1. hexagonal lanthanum oxide, complex of a hydrogen interstitial and an aluminum-for-lanthanum substitution (H_{i}–Al_{La}), charge 0, spin 1/2, about C1 symmetry, nucleus: La with 7 O at 2.33 to 2.80 Å and 1 H at 2.69 Å, with the most spin: r2SCAN on HSE06 geometries (remark: this charge is never the stable one; the cell is far too small for this state; the isotropic part lacks core polarization) A_iso(¹³⁹La) 61.7 MHz, axial component T of the ¹³⁹La A-tensor (A∥ = a_iso + 2T) 9.91 MHz